Calculated properties

Ag2GaAlSe4 in I-4, tetragonal
functional: GGA-PBEsol
unit-cell parameter a: 5.918 Å
unit-cell parameter c: 11.09 Å

Zn2Al5 in C2/m, monoclinic, neutral Zn self-interstitial, 35-atom supercell
functional: GGA-PBE
remark: doubtful: the result may have an error that comes from the set-up or the analysis
maximum atomic displacement in the host lattice: 2.009 Å

TaMoS4 in P-6m2, hexagonal, neutral Mo-site vacancy, 24-atom supercell
functional: PBE+D3(BJ)
density of states within about 0.4 eV of the Fermi energy: 0.684 states/eV per atom

Al5PAs4 in I-4m2, (100) surface, 6.0 Å film
functional: GGA-PBEsol
calculated band gap: 0.22 eV